We ran r2SCAN on HSE06 geometries on N on O's site next to Si on Zr's site in monoclinic ZrO2 [P21/c] (charge 0, spin 1/2, on the O site with 4 Zr at a mean 2.21 Å, about C1 symmetry, nucleus: Zr with 6 O at 2.03 to 2.26 Å and 1 N at 2.46 Å, 2.46 Å from the atom with the most spin) (remark: this charge is never the stable one) and found that its ⁹¹Zr nuclear quadrupole coupling constant (NQCC) is 38.3 MHz and its N↑ − N↓ in the atom's Voronoi cell is 0.003 electrons.
We ran HSE on the La_Hf–Mg_Hf complex in ordered Hf0.5Zr0.5O2 [Pc] (polar orthorhombic phase, Hf and Zr in alternate (001) planes, charge 0, spin 1/2, about C1 symmetry, nucleus: Zr with 7 O at 2.05 to 2.27 Å, 2.09 Å from the atom with the most spin) (remark: a lower, rearranged state exists) and found that its ⁹¹Zr nuclear quadrupole coupling constant (NQCC) is 24.7 MHz, its asymmetry parameter η is 0.89, its N↑ − N↓ in the atom's Voronoi cell is -0.015 electrons, its N_s↑ − N_s↓ in the atom's PAW sphere is -0.003 electrons, its net p-electron spin within the atom's projector augmented-wave sphere is -0.001 electrons and its N_d↑ − N_d↓ in the atom's PAW sphere is -0.011 electrons.